First-principles data

Q: What does r2SCAN+rVV10 give for the reaction Ga-O + NH3 → Ga-NH2 + H-O of one molecule with one Ga-O bond in Ga2O3 (amorphous) (at the top of the reaction barrier for one typical 1.84 Å bond, first shell of the attacked Ga: 4 O, of the leaving O: 3 Ga at 114° and 114° to the bond) (remark: a learned potential made the glass; other bonds change too; the attacked bond doesn't fully break)?
A: The net atomic charge on the attacked Ga (Bader) is 1.94 e, the net Bader charge on the departing O is -1.31 e, the Bader charge on the N atom of the molecule is -1.34 e and the transferred-H Bader charge is 0.60 e.